crystal  symmetry  system  theory  remark  pair binding energy (isolated defects minus complex) for Mg_Hf^× + Si_Hf^× -> (Mg_Hf-Si_Hf)^× [eV]
monoclinic HfO2  P21/c  Mg on Hf's site next to Si on Hf's site  HSE06  the host may rearrange around Mg_Hf–Si_Hf(0)  1.21